At the LAK on r2SCAN geometries level, an O atom (bonded to 1 In, 1 Ga and 2 Zn; to 1 In, 1 Ga and 1 Zn without the defect; 3.18 Å from the defect) at an O vacancy (charge 0; the missing O was bonded to 2 Ga and 1 Zn; nearest metals Zn at 1.4 Å, Ga at 1.6 Å, Ga at 2.6 Å, Ga at 3.2 Å and Zn at 3.5 Å) in a-InGaZnO<sub>4</sub> model prepared by cooling at 3 K/ps (remark: such values missed their lab check; a learned potential made the glass; the sign means little, as η is near 1) shows a ¹⁷O QCC (C_Q) of -2.53 MHz.
At the r2SCAN with semicore states level, an O atom (bonded to 2 In and 1 Ga at 1.92 to 2.11 Å) in amorphous In-Ga-Zn oxide (In:Ga:Zn = 10:1:1) (defect-free, quenched sample 2) (remark: such values missed their lab check; a learned potential made the glass) shows a ¹⁷O QCC (C_Q) of 3.33 MHz.
At the r2SCAN with semicore states level, an O atom (bonded to 2 Ga and 1 Zn at 1.84 to 2.02 Å) in amorphous In-Ga-Zn oxide (In:Ga:Zn = 2:1:1) (defect-free, quenched sample 4) (remark: such values missed their lab check; a learned potential made the glass) shows a ¹⁷O QCC (C_Q) of 5.29 MHz.
At the r²SCAN level, an O atom (bonded to 1 Ga and 3 Zn; 3.52 Å from the defect) at interstitial H (charge +1; as a hydroxyl; nearest metals Zn at 2.5 Å, Zn at 2.5 Å, In at 2.6 Å, Zn at 2.7 Å and In at 2.7 Å) in In-Ga-Zn oxide (amorphous, 1:1:4 metal atomic ratio) (remark: such values missed their lab check; a learned potential made the glass; includes a lasting rearrangement of the glass) shows a ¹⁷O QCC (C_Q) of -3.88 MHz and an asymmetry parameter of the nuclear quadrupole interaction of 0.85.
According to HSE06 on r2SCAN geometries, an O atom (bonded to 1 In, 1 Ga and 1 Zn; to 2 In, 1 Ga and 1 Zn without the defect; 2.15 Å from the defect) at an O vacancy (charge +2; the missing O was bonded to 2 In, 1 Ga and 1 Zn; nearest metals Zn at 2.1 Å, In at 2.5 Å, In at 2.5 Å, Ga at 2.7 Å and In at 3.5 Å) in In-Ga-Zn oxide (amorphous, 3:1:1 metal atomic ratio) (remark: such values missed their lab check; a learned potential made the glass; includes a lasting rearrangement of the glass) has a ¹⁷O QCC (C_Q) of 5.00 MHz.
At the LAK on r2SCAN geometries level, an O atom (bonded to 1 Ga and 3 Zn; 3.29 Å from the defect) at an O vacancy holding one H (charge +1; as H on metal; the missing O was bonded to 1 Ga and 3 Zn; nearest metals Zn at 1.7 Å, Zn at 1.9 Å, Zn at 2.2 Å, Ga at 2.9 Å and Zn at 2.9 Å) in In-Ga-Zn oxide (amorphous, 1:3:6 metal atomic ratio) (remark: such values missed their lab check; a learned potential made the glass) shows a ¹⁷O QCC (C_Q) of -3.99 MHz.
At the r²SCAN level, an O atom (bonded to 1 In and 2 Ga; 1.58 Å from the defect) at interstitial H (charge -1; as a hydroxyl; nearest metals Ga at 2.3 Å, Ga at 2.4 Å, In at 2.6 Å, Ga at 2.8 Å and Ga at 3.0 Å) in amorphous indium-gallium oxide (1:5 In:Ga) (remark: such values missed their lab check; a learned potential made the glass; metals trap two of the electrons, and in HSE06 such forms are almost never as stable as charge +1) shows a ¹⁷O QCC (C_Q) of 3.37 MHz and an asymmetry parameter of the nuclear quadrupole interaction of 0.48.
According to HSE06 on r2SCAN geometries, an O atom (bonded to 1 Ga and 3 Zn at 1.88 to 2.04 Å) in In-Ga-Zn oxide (amorphous, 5:1:3 metal atomic ratio) (defect-free, quenched sample 2) (remark: such values missed their lab check; a learned potential made the glass) has a ¹⁷O QCC (C_Q) of -1.67 MHz.
At the r²SCAN level, an O atom (bonded to 2 In and 2 Zn; 3.81 Å from the defect) at interstitial H (charge -1; as H on metal; nearest metals In at 1.9 Å, In at 1.9 Å, Zn at 2.8 Å, Zn at 2.9 Å and In at 3.1 Å) in amorphous In-Zn oxide (In:Zn = 5:1) (remark: such values missed their lab check; a learned potential made the glass; usually not the lowest form at this charge; includes a lasting rearrangement of the glass) shows a ¹⁷O QCC (C_Q) of -2.43 MHz and an asymmetry parameter of the nuclear quadrupole interaction of 0.83.
According to r²SCAN, an O atom (bonded to 3 Ga; 3.91 Å from the defect) at an O vacancy holding one H (charge +1; as H on metal; the missing O was bonded to 4 Ga; nearest metals Ga at 1.8 Å, Ga at 2.1 Å, Ga at 2.2 Å, Ga at 2.3 Å and Ga at 3.4 Å) in amorphous Ga<sub>2</sub>O<sub>3</sub> (a-Ga<sub>2</sub>O<sub>3</sub>) (remark: such values missed their lab check; a learned potential made the glass) has a ¹⁷O QCC (C_Q) of 5.91 MHz and an asymmetry parameter of the nuclear quadrupole interaction of 0.28.
At the HSE06 on r2SCAN geometries level, an O atom (bonded to 2 In, 1 Ga and 1 Zn; 4.00 Å from the defect) at an O vacancy holding two H (charge +2; as one H on metal and a hydroxyl; the missing O was bonded to 3 In; nearest metals In at 2.1 Å, In at 2.5 Å, Zn at 2.8 Å, In at 2.9 Å and Zn at 3.4 Å) in In-Ga-Zn oxide (amorphous, 4:2:3 metal atomic ratio) (remark: such values missed their lab check; a learned potential made the glass) shows a ¹⁷O QCC (C_Q) of -2.82 MHz.
According to r²SCAN, an O atom (bonded to 2 In and 1 Zn; to 2 In and 2 Zn without the defect; 3.78 Å from the defect) at interstitial H (charge +1; as a hydroxyl; nearest metals Zn at 2.5 Å, Zn at 2.5 Å, Zn at 2.5 Å, In at 2.6 Å and In at 2.7 Å) in In-Ga-Zn oxide (amorphous, 2:1:2 metal atomic ratio) (remark: such values missed their lab check; a learned potential made the glass; the structure isn't a minimum in HSE06) has a ¹⁷O QCC (C_Q) of 2.17 MHz and an asymmetry parameter of the nuclear quadrupole interaction of 0.26.
According to HSE06 on r2SCAN geometries, an O atom (bonded to 1 Ga and 2 Zn at 1.80 to 1.93 Å) in In-Ga-Zn oxide (amorphous, 1:1:2 metal atomic ratio) (defect-free, quenched sample 4) (remark: such values missed their lab check; a learned potential made the glass) has a ¹⁷O QCC (C_Q) of 4.78 MHz.
At the r²SCAN level, an O atom (bonded to 1 In and 2 Zn; 3.73 Å from the defect) at an O vacancy (charge 0; the missing O was bonded to 4 Zn; nearest metals Zn at 1.4 Å, Zn at 1.7 Å, Zn at 2.1 Å, Zn at 2.5 Å and Zn at 3.6 Å) in amorphous indium-zinc oxide (1:5 In:Zn) (remark: such values missed their lab check; a learned potential made the glass) shows a ¹⁷O QCC (C_Q) of 4.93 MHz and an asymmetry parameter of the nuclear quadrupole interaction of 0.70.
According to LAK on r2SCAN geometries, an O atom (bonded to 2 In at 2.00 to 2.04 Å) in amorphous indium-gallium oxide (1:1 In:Ga) (defect-free, quenched sample 4) (remark: such values missed their lab check; a learned potential made the glass) has a ¹⁷O QCC (C_Q) of 5.26 MHz.
At the r²SCAN level, an O atom (bonded to 3 In at 2.05 to 2.15 Å) in amorphous indium-gallium oxide (2:1 In:Ga) (defect-free, quenched sample 2) (remark: such values missed their lab check; a learned potential made the glass) shows a ¹⁷O QCC (C_Q) of 4.46 MHz and an asymmetry parameter of the nuclear quadrupole interaction of 0.34.